Relaxed structures from a DFT study of these cases:
- Fe on Ga's site with added H near the interface of amorphous HfO2 on amorphous InGaZnO4
- Fe on Ga's site near the interface of amorphous HfO2 on amorphous InGaZnO4

They can include metastable forms and reference structures, such as a clean host or a free molecule. Learned potentials proposed many of the starting structures, and made any amorphous part.

A periodic cell (FeGa19HHf40In20O160Zn20, charge +1, net moment 3 μB), relaxed in r2SCAN:
261
Lattice="11 0 0 0 11 0 0 0 26.3517" pbc="T T T"
O 7.875 1.053 0.058
O 6.054 8.404 0.096
In 1.721 9.321 0.228
O 4.386 5.712 0.429
O 5.18 0.095 0.468
Ga 0.878 4.342 0.708
O 3.439 8.276 0.661
In 9.54 2.164 0.883
O 10.388 5.606 0.886
Zn 5.231 2.032 0.986
O 0.206 7.972 1.115
O 7.627 9.784 1.529
Zn 6.979 7.508 1.581
O 7.186 5.436 1.671
In 4.843 9.575 1.82
O 0.743 10.304 1.847
In 1.887 1.051 1.899
In 9.695 9.563 1.851
O 0.747 2.846 1.977
O 1.847 5.366 1.988
Zn 7.26 0.603 2.069
O 3.658 2.17 2.197
Ga 8.999 5.52 2.227
In 3.636 6.614 2.184
O 8.781 7.462 2.31
O 6.597 2.429 2.378
Ga 0.652 6.775 2.466
O 9.242 0.877 2.648
O 9.22 3.673 2.639
O 5.36 7.753 2.778
O 3.203 10.458 2.832
Zn 2.958 3.791 2.904
Zn 6.174 4.235 2.856
O 1.988 7.831 3.128
O 5.849 10.861 3.419
O 4.514 4.91 3.479
O 10.461 5.94 3.641
Ga 1.616 9.623 3.567
Zn 4.24 0.955 3.705
Zn 8.122 2.477 3.834
In 0.105 3.854 3.78
O 10.319 9.305 3.924
O 1.215 0.633 4.087
O 7.663 5.989 4.536
In 9.113 7.614 4.511
In 10.176 0.395 4.576
O 1.998 4.006 4.595
In 5.791 7.177 4.742
Ga 6.818 10.383 4.878
O 3.682 6.849 4.981
O 7.276 8.654 5.018
O 6.79 3.272 5.076
O 8.155 0.685 5.24
O 10.209 2.649 5.195
O 3.747 1.728 5.397
O 2.047 9.448 5.437
In 3.645 4.831 5.559
Ga 7.265 4.829 5.911
In 2.007 0.645 6.068
Zn 5.423 2.189 6.073
Ga 2.995 8.042 6.146
O 5.643 5.631 6.348
O 5.975 0.093 6.391
O 9.909 7.537 6.47
O 10.935 10.758 6.485
Zn 0.378 8.819 6.74
O 4.73 8.51 6.781
Ga 10.652 3.073 6.931
Ga 7.725 1.026 7.075
O 0.083 4.783 7.435
O 8.322 4.954 7.432
O 1.809 7.461 7.414
Ga 4.827 10.188 7.514
O 1.002 1.934 7.609
O 3.279 4.503 7.587
Ga 9.784 6.117 7.579
O 6.455 2.288 7.722
O 3.088 10.76 7.71
O 9.194 2.199 7.751
Zn 5.527 6.992 7.751
Zn 1.746 5.637 8.09
O 8.406 10.654 8.112
In 10.386 0.413 8.411
O 7.11 7.364 8.796
O 0.554 9.558 8.841
In 7.831 3.476 8.933
Zn 2.035 2.248 9.165
Ga 2.333 9.987 9.238
O 5.606 10.486 9.157
Ga 4.2 4.531 9.257
O 4.537 6.412 9.304
O 10.242 6.707 9.329
In 7.528 9.272 9.306
Zn 5.521 1.485 9.454
O 3.938 2.684 9.575
O 3.611 8.863 9.933
O 6.114 4.441 10.024
O 2.383 5.426 10.102
Ga 10.869 8.362 10.084
O 2.224 0.442 10.329
O 7.219 1.942 10.281
O 10.168 0.939 10.384
Ga 3.151 7.145 10.537
O 9.036 3.981 10.604
In 6.352 6.517 10.592
O 9.241 9.053 10.644
Ga 9.637 5.708 10.774
O 1.378 2.777 10.94
Fe 4.689 10.094 10.958
O 1.377 7.92 11.079
O 6.443 8.972 11.165
In 8.424 0.682 11.373
O 5.101 0.772 11.46
Zn 0.696 0.6 11.57
In 3.379 1.917 11.616
Ga 1.691 4.45 11.623
O 8.205 6.477 11.626
Zn 6.769 3.311 11.713
O 0.004 5.257 11.915
O 4.587 6.797 11.902
H 6.819 9.572 11.873
O 3.476 3.989 12.152
In 9.885 3.266 12.479
O 0.211 9.91 12.532
O 4.121 9.516 12.624
In 8.729 8.437 12.663
O 7.961 2.167 12.885
Ga 4.47 5.265 12.912
O 7.811 10.441 12.888
Ga 1.094 8.324 12.96
O 6.191 4.541 13.126
O 10.773 1.543 13.152
O 2.589 1.026 13.314
Zn 5.42 8.288 13.339
O 2.041 6.678 13.445
O 10.439 7.489 13.438
O 1.135 3.902 13.583
Zn 7.728 5.829 13.739
O 7.157 7.67 13.755
O 9.371 4.633 13.991
Zn 10.39 10.729 13.994
Zn 3.264 10.336 14.133
Hf 0.239 5.712 14.164
Hf 1.407 2.128 14.488
Hf 7.36 0.969 14.576
O 4.275 5.527 14.739
O 1.852 8.869 14.706
O 5.607 2.251 15.021
O 4.685 8.276 15.195
Hf 2.998 7.144 15.27
O 8.947 10.887 15.258
Hf 5.675 4.225 15.398
O 0.649 0.323 15.505
O 8.347 2.346 15.713
O 7.334 5.223 15.679
O 6.069 10.834 15.702
O 2.843 2.627 15.848
O 1.646 5.659 15.827
O 10.998 2.782 15.893
O 10.191 6.003 15.928
O 3.328 10.747 16.033
Hf 9.184 4.249 16.195
Hf 9.93 1.145 16.541
Hf 4.514 1.264 16.515
Hf 5.827 9.019 16.716
Hf 1.297 9.741 16.718
O 7.517 8.06 16.886
O 2.398 7.873 17.116
O 10.802 8.257 17.119
O 5.37 4.233 17.315
Hf 1.772 3.356 17.508
Hf 0.595 6.411 17.455
O 10.893 4.326 17.643
O 5.07 7.376 17.809
O 10.474 10.606 17.776
O 5.845 1.45 18.019
O 8.304 4.605 17.952
Hf 6.749 6.093 18.12
Hf 9.032 8.746 18.122
O 9.326 1.979 18.276
O 3.467 2.267 18.258
O 2.248 10.271 18.336
O 5.114 9.889 18.481
O 7.97 10.411 18.523
O 2.118 5.146 18.554
O 1.022 1.99 18.679
Hf 3.548 8.491 18.991
Hf 5.22 3.197 19.148
O 8.108 7.177 19.173
Hf 9.833 3.77 19.3
O 10.581 6.12 19.307
Hf 9.677 0.412 19.625
Hf 6.313 0.233 19.726
Hf 2.561 0.836 19.685
O 5.839 5.278 19.663
O 1.658 7.767 19.66
O 9.977 8.95 19.948
O 6.847 2.486 20.149
O 4.562 1.26 20.358
Hf 1.383 5.768 20.378
O 8.633 4.767 20.53
O 0.52 0.158 20.597
O 4.272 7.574 20.616
O 3.009 9.911 20.59
O 9.696 2.191 20.744
O 0.424 4.034 20.718
O 4.168 3.819 20.78
O 8.112 0.155 20.896
Hf 9.252 6.678 20.903
Hf 0.79 9.115 21.025
O 2.272 1.99 21.38
O 5.984 9.913 21.419
Hf 4.676 5.711 21.574
Hf 7.53 3.527 21.725
O 0.159 7.022 21.735
O 7.902 7.824 21.838
Hf 0.381 2.232 21.866
O 2.553 5.933 21.981
Hf 4.184 9.22 22.239
Hf 4.126 2.326 22.316
O 6.517 5.199 22.262
Hf 7.901 9.772 22.379
O 2.081 8.684 22.583
O 10.07 9.548 22.554
O 4.031 0.215 22.828
O 6.16 2.411 22.867
O 8.961 5.648 22.852
O 5.086 7.381 23.067
O 8.711 2.894 23.244
O 4.153 4.282 23.201
O 0.608 0.81 23.441
Hf 1.533 6.964 23.449
O 0.406 3.393 23.509
Hf 7.249 6.721 23.546
O 8.511 0.115 24.001
O 7.255 8.758 24.102
O 3.26 2.111 24.286
Hf 9.693 4.416 24.333
Hf 10.395 10.415 24.36
O 3.959 9.259 24.495
O 6.116 0.302 24.565
Hf 7.311 1.988 24.571
O 0.095 6.018 24.591
O 2.953 6.338 24.696
Hf 4.12 0.234 24.86
O 5.89 5.837 24.868
O 0.611 8.626 24.873
Hf 1.2 2.061 24.993
Hf 4.005 4.346 25.168
O 8.484 6.344 25.256
Hf 4.582 7.419 25.303
O 8.242 3.599 25.602
O 5.571 3.065 25.72
Hf 7.27 10.021 25.781
O 10.789 0.806 25.909
O 10.746 3.347 25.915
Hf 10.153 7.271 25.858
O 9.298 9.25 25.897
O 2.264 3.684 26.003
O 2.377 0.384 26.107
Zn 6.867 4.838 26.219

A periodic cell (FeGa19HHf40In20O160Zn20, charge -1, net moment 5 μB), relaxed in r2SCAN:
261
Lattice="11 0 0 0 11 0 0 0 26.3517" pbc="T T T"
O 7.858 1.053 0.059
O 6.044 8.398 0.11
In 1.72 9.315 0.231
O 4.37 5.716 0.441
O 5.17 0.089 0.456
Ga 0.865 4.347 0.716
O 3.432 8.27 0.671
In 9.517 2.177 0.891
O 10.368 5.602 0.891
Zn 5.235 2.027 1.001
O 0.203 7.969 1.114
O 7.609 9.787 1.534
Zn 6.971 7.512 1.609
O 7.172 5.434 1.704
In 4.832 9.576 1.82
O 0.738 10.302 1.835
In 1.869 1.051 1.905
In 9.685 9.585 1.853
O 0.743 2.855 1.983
O 1.837 5.376 1.98
Zn 7.27 0.612 2.073
O 3.649 2.156 2.185
Ga 8.986 5.521 2.242
In 3.636 6.603 2.228
O 8.785 7.47 2.295
O 6.625 2.434 2.356
Ga 0.642 6.774 2.465
O 9.267 0.843 2.62
O 9.211 3.666 2.653
O 5.354 7.763 2.793
O 3.188 10.454 2.828
Zn 2.938 3.774 2.891
Zn 6.193 4.218 2.934
O 1.971 7.837 3.117
O 5.829 10.878 3.381
O 4.492 4.874 3.457
O 10.449 5.938 3.638
Ga 1.594 9.624 3.567
Zn 4.214 0.948 3.716
In 0.091 3.852 3.799
Zn 8.129 2.473 3.878
O 10.329 9.31 3.914
O 1.209 0.642 4.08
O 7.652 6.019 4.531
In 9.117 7.624 4.514
In 10.177 0.392 4.593
O 1.984 4.008 4.574
In 5.776 7.236 4.781
Ga 6.824 10.414 4.83
O 3.654 6.821 4.909
O 6.734 3.319 5.023
O 7.296 8.692 4.955
O 8.145 0.73 5.194
O 10.176 2.64 5.194
O 3.724 1.759 5.383
O 2.039 9.441 5.415
In 3.644 4.815 5.544
Ga 7.243 4.85 5.898
In 1.996 0.651 6.08
Zn 5.406 2.178 6.094
Ga 2.97 8.008 6.09
O 5.944 0.115 6.298
O 5.626 5.655 6.328
O 9.919 7.53 6.455
O 10.956 10.767 6.487
O 4.741 8.483 6.646
Zn 0.378 8.819 6.771
Ga 10.615 3.055 6.949
Ga 7.734 0.989 7.081
O 0.079 4.777 7.357
O 8.331 4.918 7.386
O 1.805 7.424 7.365
Ga 4.838 10.155 7.427
O 0.989 1.94 7.605
O 3.273 4.486 7.555
Ga 9.774 6.105 7.562
O 6.47 2.256 7.701
Zn 5.547 7.027 7.747
O 3.095 10.719 7.661
O 9.176 2.176 7.772
O 8.462 10.553 7.958
Zn 1.734 5.607 8.083
In 10.367 0.385 8.449
O 7.187 7.348 8.687
O 0.581 9.527 8.822
In 7.784 3.515 8.941
O 5.655 10.411 9.006
Zn 2.027 2.272 9.159
Ga 4.201 4.537 9.235
O 4.468 6.458 9.23
Ga 2.364 10.002 9.229
O 10.306 6.639 9.295
In 7.569 9.257 9.332
Zn 5.536 1.38 9.473
O 3.937 2.675 9.534
O 6.069 4.538 9.947
O 3.593 8.881 9.961
O 2.378 5.377 10.081
Ga 10.928 8.292 10.058
O 2.158 0.469 10.266
O 7.125 2.129 10.339
O 10.115 0.939 10.415
O 9.156 3.955 10.502
In 6.324 6.58 10.535
Ga 3.134 7.13 10.519
H 7.261 10.629 10.525
O 9.325 8.923 10.631
Ga 9.66 5.694 10.765
O 1.346 2.745 10.954
O 1.392 7.865 11.091
Fe 4.913 9.839 11.091
O 6.429 8.617 11.179
O 5.059 0.698 11.35
In 8.306 0.676 11.365
Zn 0.654 0.604 11.558
In 3.38 1.841 11.566
Ga 1.7 4.408 11.623
O 8.188 6.361 11.624
Zn 6.663 3.297 11.778
O 0.02 5.238 11.921
O 4.492 6.728 11.885
O 3.491 3.917 12.125
In 9.855 3.22 12.412
In 8.549 8.424 12.548
O 0.38 9.985 12.619
O 4.169 9.425 12.768
O 7.939 2.15 12.924
Ga 4.422 5.226 12.903
Ga 1.057 8.325 12.971
O 8.25 10.502 13.14
O 10.787 1.571 13.213
O 6.153 4.519 13.152
O 2.676 1.026 13.348
O 10.393 7.49 13.381
Zn 5.471 8.188 13.376
O 2.017 6.705 13.479
O 1.206 3.929 13.589
Zn 7.767 5.772 13.678
O 7.182 7.594 13.837
Zn 10.222 10.716 13.93
O 9.4 4.588 13.977
Hf 0.227 5.722 14.123
Zn 3.248 10.315 14.165
Hf 1.438 2.131 14.45
Hf 7.492 0.942 14.665
O 4.242 5.497 14.735
O 1.844 8.85 14.786
O 5.694 2.255 15.082
Hf 2.988 7.129 15.29
O 4.712 8.197 15.274
Hf 5.673 4.229 15.398
O 9.018 10.882 15.505
O 0.716 0.336 15.56
O 8.486 2.358 15.741
O 7.35 5.189 15.654
O 6.122 10.829 15.733
O 2.906 2.619 15.842
O 0.134 2.826 15.933
O 1.65 5.636 15.854
O 10.201 6.023 15.91
O 3.405 10.705 16.073
Hf 9.191 4.276 16.186
Hf 4.537 1.268 16.513
Hf 10.066 1.179 16.617
Hf 5.812 9.037 16.733
Hf 1.301 9.73 16.718
O 7.503 8.078 16.924
O 10.796 8.266 17.14
O 2.398 7.846 17.16
O 5.394 4.285 17.341
Hf 0.589 6.412 17.446
Hf 1.769 3.366 17.455
O 10.877 4.344 17.663
O 5.07 7.397 17.889
O 10.482 10.605 17.875
O 5.844 1.467 18.044
O 8.301 4.633 17.957
Hf 6.73 6.113 18.147
Hf 9.03 8.776 18.133
O 9.328 1.998 18.329
O 3.467 2.294 18.268
O 2.263 10.262 18.35
O 5.111 9.905 18.525
O 1.026 1.959 18.604
O 2.107 5.149 18.563
O 7.961 10.42 18.596
Hf 3.539 8.5 19.004
Hf 5.209 3.219 19.149
O 8.104 7.196 19.188
Hf 9.808 3.81 19.309
O 10.579 6.125 19.326
Hf 6.291 0.242 19.747
Hf 9.637 0.445 19.66
Hf 2.545 0.849 19.665
O 5.827 5.305 19.701
O 1.655 7.777 19.698
O 9.963 8.887 19.993
O 6.833 2.514 20.163
O 4.546 1.271 20.372
Hf 1.378 5.768 20.375
O 8.617 4.806 20.55
O 0.487 0.178 20.614
O 2.978 9.928 20.618
O 0.424 4.029 20.716
O 4.254 7.596 20.656
O 9.66 2.232 20.79
O 4.155 3.831 20.789
Hf 9.251 6.726 20.903
O 8.083 0.186 20.951
Hf 0.784 9.125 21.036
O 2.256 1.997 21.373
O 5.965 9.916 21.447
Hf 4.667 5.72 21.587
Hf 7.533 3.537 21.734
O 0.154 7.023 21.76
Hf 0.368 2.244 21.873
O 7.877 7.831 21.861
O 2.542 5.933 21.99
Hf 4.164 9.221 22.25
Hf 4.112 2.331 22.314
O 6.505 5.199 22.287
Hf 7.877 9.782 22.404
O 2.063 8.689 22.606
O 10.049 9.553 22.573
O 4.012 0.221 22.836
O 6.146 2.419 22.871
O 8.951 5.657 22.875
O 5.076 7.381 23.092
O 4.14 4.286 23.212
O 8.688 2.907 23.28
O 0.594 0.815 23.45
O 0.388 3.401 23.519
Hf 1.517 6.961 23.452
Hf 7.238 6.72 23.56
O 8.497 0.118 24.019
O 7.242 8.758 24.125
O 3.243 2.117 24.288
Hf 9.671 4.429 24.357
Hf 10.381 10.421 24.373
O 3.945 9.263 24.511
O 6.103 0.305 24.557
Hf 7.284 2 24.585
O 0.084 6.024 24.612
O 2.941 6.336 24.704
Hf 4.105 0.24 24.863
O 5.879 5.831 24.887
O 0.593 8.632 24.883
Hf 1.185 2.065 25
Hf 3.992 4.351 25.178
O 8.469 6.341 25.276
Hf 4.569 7.415 25.322
O 8.227 3.603 25.638
O 5.556 3.058 25.723
Hf 7.249 10.027 25.792
O 10.772 0.816 25.917
O 10.734 3.35 25.924
Hf 10.136 7.278 25.873
O 9.284 9.258 25.91
O 2.25 3.688 26.007
O 2.361 0.387 26.104
Zn 6.846 4.843 26.256

A periodic cell (FeGa19HHf40In20O160Zn20, net moment 2 μB), relaxed in r2SCAN:
261
Lattice="11 0 0 0 11 0 0 0 26.3517" pbc="T T T"
O 7.855 1.054 0.068
O 6.04 8.402 0.11
In 1.713 9.319 0.234
O 4.373 5.712 0.433
O 5.168 0.089 0.464
Ga 0.864 4.342 0.717
O 3.427 8.271 0.664
In 9.519 2.168 0.891
O 10.371 5.602 0.891
Zn 5.226 2.025 0.997
O 0.196 7.968 1.12
O 7.609 9.782 1.538
Zn 6.965 7.508 1.6
O 7.17 5.432 1.689
In 4.829 9.571 1.822
O 0.731 10.299 1.847
In 1.867 1.048 1.907
In 9.681 9.57 1.859
O 0.735 2.847 1.984
O 1.835 5.367 1.988
Zn 7.258 0.601 2.084
O 3.645 2.158 2.195
Ga 8.984 5.513 2.233
In 3.626 6.605 2.199
O 8.772 7.458 2.31
O 6.598 2.423 2.379
Ga 0.636 6.769 2.471
O 9.248 0.853 2.64
O 9.204 3.663 2.648
O 5.342 7.751 2.788
O 3.186 10.452 2.831
Zn 2.94 3.78 2.897
Zn 6.175 4.221 2.89
O 1.971 7.83 3.124
O 5.827 10.86 3.409
O 4.497 4.886 3.473
O 10.446 5.929 3.642
Ga 1.599 9.618 3.572
Zn 4.216 0.946 3.714
In 0.084 3.841 3.797
Zn 8.118 2.465 3.867
O 10.309 9.295 3.926
O 1.198 0.626 4.092
O 7.639 5.981 4.537
In 9.098 7.603 4.518
In 10.162 0.376 4.593
O 1.98 3.986 4.585
In 5.761 7.18 4.76
Ga 6.803 10.374 4.863
O 3.643 6.812 4.952
O 7.264 8.647 4.986
O 6.749 3.267 5.07
O 8.131 0.686 5.218
O 10.157 2.632 5.194
O 3.725 1.725 5.402
O 2.037 9.433 5.431
In 3.628 4.802 5.559
Ga 7.236 4.819 5.909
In 1.987 0.633 6.082
Zn 5.41 2.152 6.088
Ga 2.964 8.004 6.124
O 5.617 5.621 6.346
O 5.947 0.069 6.365
O 9.9 7.513 6.466
O 10.939 10.748 6.499
O 4.72 8.471 6.71
Zn 0.359 8.805 6.763
Ga 10.594 3.05 6.942
Ga 7.726 0.971 7.081
O 0.059 4.765 7.382
O 8.311 4.901 7.412
O 1.788 7.435 7.402
Ga 4.815 10.134 7.48
O 0.967 1.929 7.598
O 3.245 4.479 7.579
Ga 9.75 6.093 7.576
O 6.446 2.221 7.731
Zn 5.564 7.005 7.745
O 3.083 10.727 7.699
O 9.156 2.17 7.78
O 8.438 10.55 7.997
Zn 1.709 5.612 8.09
In 10.356 0.379 8.447
O 7.199 7.333 8.704
O 0.565 9.521 8.847
In 7.766 3.482 8.952
Zn 1.984 2.304 9.145
O 5.594 10.396 9.109
Ga 4.177 4.547 9.244
O 4.462 6.476 9.244
O 10.294 6.619 9.314
Ga 2.332 10.016 9.252
Zn 5.498 1.429 9.427
In 7.585 9.236 9.355
O 3.905 2.67 9.557
O 6.045 4.526 9.927
O 3.608 8.908 9.994
O 2.382 5.39 10.097
Ga 10.925 8.267 10.067
O 2.11 0.481 10.285
O 10.088 0.952 10.406
O 7.057 2.104 10.378
In 6.314 6.551 10.529
Ga 3.15 7.125 10.549
O 9.033 3.967 10.594
H 7.279 10.567 10.59
O 9.318 8.896 10.657
Ga 9.614 5.698 10.788
O 1.318 2.786 10.932
Fe 4.881 9.889 10.958
O 1.419 7.888 11.091
O 6.199 8.636 11.058
O 4.946 0.609 11.287
In 8.298 0.684 11.381
Zn 0.603 0.564 11.557
In 3.308 1.869 11.553
Ga 1.688 4.435 11.629
O 8.162 6.432 11.629
Zn 6.749 3.356 11.791
O 10.997 5.249 11.919
O 4.498 6.727 11.914
O 3.485 3.922 12.13
In 9.886 3.228 12.451
In 8.698 8.463 12.642
O 4.254 9.507 12.612
O 0.295 9.94 12.604
O 7.966 2.159 12.937
Ga 4.426 5.216 12.921
Ga 1.085 8.326 12.982
O 10.826 1.56 13.2
O 6.175 4.554 13.152
O 8.264 10.52 13.162
O 2.711 1.014 13.337
Zn 5.502 8.214 13.281
O 10.438 7.481 13.425
O 2.036 6.685 13.472
O 1.198 3.916 13.571
Zn 7.768 5.82 13.698
O 7.213 7.661 13.803
O 9.4 4.612 13.988
Zn 10.266 10.751 13.981
Hf 0.248 5.706 14.149
Zn 3.321 10.304 14.127
Hf 1.475 2.123 14.459
Hf 7.524 0.955 14.689
O 4.257 5.493 14.749
O 1.906 8.874 14.719
O 5.723 2.263 15.079
O 4.712 8.248 15.156
Hf 3.017 7.128 15.276
Hf 5.695 4.234 15.409
O 0.741 0.341 15.542
O 9.05 10.904 15.533
O 7.357 5.229 15.66
O 6.146 10.84 15.723
O 8.517 2.379 15.754
O 2.938 2.631 15.828
O 1.662 5.638 15.85
O 0.171 2.837 15.916
O 10.214 6.036 15.918
O 3.445 10.705 16.038
Hf 9.194 4.298 16.198
Hf 4.56 1.274 16.509
Hf 10.105 1.208 16.646
Hf 5.808 9.036 16.688
Hf 1.322 9.736 16.708
O 7.51 8.111 16.9
O 2.41 7.866 17.121
O 10.816 8.281 17.121
O 5.408 4.277 17.338
Hf 1.788 3.38 17.446
Hf 0.603 6.424 17.452
O 10.882 4.343 17.658
O 5.059 7.387 17.807
O 10.511 10.614 17.874
O 5.858 1.466 18.039
O 8.3 4.642 17.959
Hf 6.737 6.12 18.14
Hf 9.04 8.793 18.116
O 9.335 2.004 18.341
O 3.479 2.302 18.26
O 2.29 10.274 18.322
O 5.136 9.89 18.496
O 1.034 1.949 18.557
O 2.115 5.162 18.553
O 7.984 10.435 18.596
Hf 3.555 8.503 18.986
Hf 5.221 3.219 19.152
O 8.109 7.21 19.168
Hf 9.819 3.816 19.316
O 10.584 6.129 19.316
Hf 6.303 0.237 19.741
Hf 9.645 0.445 19.669
Hf 2.554 0.854 19.657
O 5.828 5.317 19.688
O 1.659 7.781 19.664
O 9.97 8.895 19.98
O 6.845 2.518 20.162
O 4.555 1.271 20.36
Hf 1.385 5.775 20.372
O 8.621 4.814 20.544
O 0.505 0.18 20.603
O 4.265 7.595 20.627
O 2.99 9.929 20.594
O 0.44 4.03 20.703
O 9.675 2.235 20.794
O 4.166 3.833 20.785
Hf 9.253 6.736 20.893
O 8.086 0.191 20.953
Hf 0.793 9.127 21.02
O 2.265 2.003 21.36
O 5.969 9.916 21.433
Hf 4.672 5.725 21.581
Hf 7.542 3.541 21.737
O 0.162 7.029 21.745
Hf 0.381 2.248 21.878
O 7.881 7.835 21.854
O 2.549 5.943 21.983
Hf 4.169 9.226 22.24
Hf 4.12 2.334 22.312
O 6.508 5.201 22.279
Hf 7.88 9.784 22.404
O 2.068 8.694 22.59
O 10.048 9.56 22.566
O 4.017 0.223 22.83
O 6.153 2.422 22.871
O 8.956 5.657 22.868
O 5.074 7.385 23.076
O 4.141 4.287 23.206
O 8.696 2.906 23.279
O 0.598 0.817 23.449
Hf 1.521 6.969 23.449
O 0.398 3.406 23.518
Hf 7.244 6.721 23.553
O 8.497 0.118 24.024
O 7.24 8.758 24.122
O 3.246 2.118 24.285
Hf 9.675 4.43 24.355
Hf 10.383 10.421 24.37
O 3.948 9.264 24.5
O 6.103 0.306 24.563
Hf 7.29 1.999 24.585
O 0.089 6.027 24.604
O 2.942 6.339 24.699
Hf 4.106 0.239 24.86
O 5.881 5.839 24.876
O 0.598 8.634 24.88
Hf 1.188 2.065 25.002
Hf 3.99 4.349 25.172
O 8.475 6.341 25.27
Hf 4.572 7.42 25.308
O 8.229 3.603 25.634
O 5.556 3.062 25.726
Hf 7.252 10.026 25.793
O 10.775 0.812 25.917
O 10.734 3.348 25.922
Hf 10.141 7.278 25.868
O 9.286 9.254 25.909
O 2.252 3.686 26.011
O 2.364 0.387 26.108
Zn 6.845 4.841 26.238
